First-principles data

r²SCAN-D4//ωB97X-D3(BJ) predicts that gas-phase HCl activation by Pt(CH3)2(CO) through oxidative addition to yield PtH(CH3)2Cl(CO) (remark: the same calculation in ωB97M-V missed its lab check on transition metals' reaction enthalpies; a species has a lower, rearranged form) has a heat of reaction ΔH at 298 K of -51.8 kJ mol⁻¹.